compound  case  method  remark  result
gaseous Co(MeCp)(CO)  name: carbonyl(methylcyclopentadienyl)cobalt  PBE0-D3(BJ)//ωB97X-D3(BJ)  not checked against measurements; the double hybrid and the other functionals disagree  VEA 0.33 eV
gaseous Ti(C5Me5)(OMe)  name: methoxo(pentamethylcyclopentadienyl)titanium  ωB97M-V//ωB97X-D3(BJ)  not checked against measurements; spin-contaminated  VEA 0.04 eV
gaseous MoMe2  name: dimethylmolybdenum  ωB97M-V//ωB97X-D3(BJ)  not checked against measurements; spin-contaminated  VEA 0.41 eV
gaseous RhI2  name: rhodium diiodide  CCSD(T)//ωB97X-D3(BJ)  not checked against measurements; a ground state's spin is unsure; probably a little low, as the bonds to iodine come out too short  VEA 3.53 eV
gaseous SnF4(OH2)  name: aquatetrafluorotin  ωB97M-V//ωB97X-D3(BJ)  not checked against measurements  VEA 0.70 eV; AEA (anion consists of loosely bound fragments) 2.24 eV; vertical detachment energy (VDE) of the anion as a loosely bound fragment complex 4.53 eV
gaseous PdCl2  name: palladium dichloride  r²SCAN-D4//ωB97X-D3(BJ)  not checked against measurements; an electronic state is unsure  VEA 3.60 eV
gaseous Co(NH2)2  name: diamidocobalt  CCSD(T)//ωB97X-D3(BJ)  not checked against measurements; spin-contaminated; not a one-electron transition, so may not be a spectrum's first strong band  VEA 0.92 eV
gaseous GaClI  name: chloroiodogallium  CCSD(T)//ωB97X-D3(BJ)  not checked against measurements; probably a little low, as the bonds to iodine come out too short  VEA 2.47 eV; anion VDE 3.57 eV
gaseous AgI  name: silver monoiodide  CCSD(T)//ωB97X-D3(BJ)  not checked against measurements; probably a little low, as the bonds to iodine come out too short  VEA 1.48 eV; anion VDE 1.65 eV
gaseous RuI2  name: ruthenium diiodide  r²SCAN-D4//ωB97X-D3(BJ)  not checked against measurements; probably a little low, as the bonds to iodine come out too short  VEA 2.67 eV; anion VDE 2.74 eV
gaseous ReOF2  name: difluorooxorhenium  B2GP-PLYP-D3(BJ)//ωB97X-D3(BJ)  not checked against measurements  VEA 1.29 eV
gaseous Os(OH)2  name: dihydroxoosmium  PBE0-D3(BJ)//ωB97X-D3(BJ)  not checked against measurements; includes a large, rough spin-orbit shift; a ground state's spin is unsure  VEA 0.92 eV; AEA 1.44 eV
gaseous NbI4  name: niobium tetraiodide  ωB97M-V//ωB97X-D3(BJ)  not checked against measurements; probably a little low, as the bonds to iodine come out too short  VEA 2.81 eV; anion VDE 3.25 eV
gaseous IrOCl2  name: dichlorooxoiridium  PBE0-D3(BJ)//ωB97X-D3(BJ)  not checked against measurements; includes a large, rough spin-orbit shift  VEA 2.46 eV
gaseous CrOCl4  name: tetrachlorooxochromium  ωB97M-V//ωB97X-D3(BJ)  not checked against measurements; the double hybrid and the other functionals disagree; spin-contaminated; not a one-electron transition, so may not be a spectrum's first strong band  VEA 4.26 eV
gaseous AlI  name: aluminium monoiodide  B2GP-PLYP-D3(BJ)//ωB97X-D3(BJ)  not checked against measurements  VEA 0.25 eV; AEA 0.42 eV; anion VDE 0.46 eV
gaseous RuO2H2  name: dihydridodioxoruthenium  ωB97M-V//ωB97X-D3(BJ)  not checked against measurements; unsure, as CCSD(T) disagrees  VEA 1.65 eV; anion VDE 2.51 eV
gaseous ZrS  name: zirconium monosulfide  B2GP-PLYP-D3(BJ)//ωB97X-D3(BJ)  not checked against measurements; a ground state's spin is unsure; spin-contaminated  VEA 1.20 eV; AEA 1.30 eV
gaseous FeBr2(CO)2  name: dibromodicarbonyliron  B2GP-PLYP-D3(BJ)//ωB97X-D3(BJ)  not checked against measurements; spin-contaminated  VEA 1.67 eV; AEA 2.50 eV; anion VDE 3.00 eV
gaseous CuF(OH)  name: fluoro(hydroxo)copper  r²SCAN-D4//ωB97X-D3(BJ)  not checked against measurements; the double hybrid and the other functionals disagree  VEA 2.59 eV; AEA 2.66 eV; anion VDE 2.91 eV
gaseous FeI3  name: iron triiodide  PBE0-D3(BJ)//ωB97X-D3(BJ)  not checked against measurements; probably a little low, as the bonds to iodine come out too short  VEA 3.82 eV; anion VDE 4.15 eV
gaseous MoO3  name: molybdenum trioxide  B2GP-PLYP-D3(BJ)//ωB97X-D3(BJ)  not checked against measurements  VEA 2.65 eV; AEA 2.91 eV; anion VDE 3.00 eV
gaseous Ni(EtCp)2  name: bis(ethylcyclopentadienyl)nickel  r²SCAN-D4//ωB97X-D3(BJ)  not checked against measurements  VEA 0.02 eV; adiabatic electron affinity (rearranged anion) 0.45 eV; vertical detachment energy of the isomerized anion 1.42 eV
gaseous W(PH3)  name: (phosphine)tungsten  r²SCAN-D4//ωB97X-D3(BJ)  not checked against measurements; a ground state's spin is unsure; the neutral has a lower form  VEA 0.52 eV; adiabatic electron affinity (rearranged anion) 2.26 eV
gaseous SnCl3I  name: trichloroiodotin  CCSD(T)//ωB97X-D3(BJ)  not checked against measurements; probably a little low, as the bonds to iodine come out too short  VEA 1.40 eV; anion VDE 3.44 eV
gaseous WI3  name: tungsten triiodide  PBE0-D3(BJ)//ωB97X-D3(BJ)  not checked against measurements; probably a little low, as the bonds to iodine come out too short  VEA 1.96 eV; anion VDE 2.65 eV
gaseous MoCl5(NHMe)  name: pentachloro(methylamido)molybdenum  ωB97M-V//ωB97X-D3(BJ)  not checked against measurements; far from the other functionals  VEA 4.28 eV; AEA 4.59 eV; anion VDE 4.76 eV
gaseous MoF2Cl4  name: tetrachlorodifluoromolybdenum  ωB97M-V//ωB97X-D3(BJ)  not checked against measurements; far from the other functionals  VEA 4.95 eV; AEA 5.23 eV; anion VDE 5.39 eV
gaseous CoCl2Br  name: bromodichlorocobalt  PBE0-D3(BJ)//ωB97X-D3(BJ)  not checked against measurements; not a one-electron transition, so may not be a spectrum's first strong band  VEA 3.98 eV; anion VDE 4.66 eV
gaseous CCl2  name: dichloromethylene  PBE0-D3(BJ)//ωB97X-D3(BJ)  not checked against measurements  VEA 1.33 eV; anion VDE 2.07 eV
gaseous Ru(CO)(PF3)  name: carbonyl(trifluorophosphine)ruthenium  B2GP-PLYP-D3(BJ)//ωB97X-D3(BJ)  not checked against measurements; a ground state's spin is unsure; spin-contaminated  VEA 1.07 eV
gaseous Ta(O)Me  name: methyloxotantalum  B2GP-PLYP-D3(BJ)//ωB97X-D3(BJ)  not checked against measurements; spin-contaminated  VEA 1.02 eV